Simulation summary

1. BaHfSe3 (space group No. 63), (001) facet, film thickness 13.0 Å: BEEF-vdW ionization energy 4.78 eV
2. Ca2NF (space group Fd-3m), (001) surface, 12.3 Å film: LDA ionization energy 3.26 eV
3. InGeI3 (space group No. 63), (110) facet, film thickness 4.1 Å: HSE06 (remark: doubtful: the cell's symmetry or starting geometry may have kept it from a lower structure) ionization energy 6.28 eV
4. BaCdBiF, thin (100)-oriented layer, approximately 9 Å thick, indexed in the unit cell of the ordered structure: HLE16 ionization energy 3.61 eV
5. 4H-AgI, 2D slab, layer count 4: LDA ionization energy 5.84 eV
6. InAl3PAs3 (space group No. 160), (11-20) facet, film thickness 8.1 Å: LDA ionization energy 5.48 eV
7. Al5NP3As (space group No. 44), (010) facet, film thickness 5.7 Å: HSE12 ionization energy 5.54 eV
8. Hg2SiTe4 (space group No. 121), (101) facet, film thickness 11.1 Å: r2SCAN+rVV10+SOC ionization energy 5.36 eV
9. ordered PbS0.5Se0.5 (space group No. 141), (001) facet, film thickness 9.0 Å: r²SCAN ionization energy 4.53 eV
10. MgGe2I6 (space group No. 12), 2D slab, layer count 2: rVV10 ionization energy 6.00 eV
11. ordered InAs0.2Sb0.8 (space group No. 82), (100) facet, film thickness 10.2 Å: WC (remark: doubtful: the cells may differ in a second way, such as a distortion that only some of them made, so their differences needn't come from the stated change) ionization energy 4.66 eV
12. Hf3Ti2S2Se8 (space group C2/m), sheet, 1 layer: rev-vdW-DF2 ionization energy 5.70 eV